DFT results

According to r²SCAN, ordered CsAuTe$_{0.5}$S$_{0.5}$ (Pmm2) has a magnetic moment of 0.00 μB per atom.
According to r²SCAN, Na2PtI6 (Fm-3m) has a magnetic moment of 0.00 μB per atom.